reaction Mo(PhMe)2(g) + 7 N2H4(g) → Mo(s) + 14 HCN(g) + 15 H2(g)
functional: ωB97M(2) with measured sublimation enthalpies
remark: the same calculation in ωB97M-V missed its lab check
reaction enthalpy at 298 K: 10.59 eV

the reaction Ru(Me-amd)2(CO)2(g) + 2 H2O(g) → Ru(s) + 2 CH3NC(CH3)NCH2(g) + 2 CO2(g) + 3 H2(g), Me-amd: N,N'-dimethylacetamidinate
functional: ωB97M(2) with measured sublimation enthalpies
remark: the same calculation in ωB97M-V missed its lab check
reaction enthalpy at 298 K: 3.03 eV

reaction IrCp(CO)2(g) + 1/6 (CH3)3CNH2(g) → Ir(s) + CpH(g) + 1/6 CH3CCH(g) + 1/6 HCN(g) + 2 CO(g)
functional: ωB97M-V with measured sublimation enthalpies
remark: this method missed its lab check
reaction enthalpy at 298 K: 1.51 eV

reaction Rh(CH2CHCH2)(CO)2(g) → Rh(s) + 3/2 C2H2(g) + 2 CO(g) + H2(g)
functional: ωB97M(2) with measured sublimation enthalpies
remark: the same calculation in ωB97M-V missed its lab check
reaction enthalpy at 298 K: 3.64 eV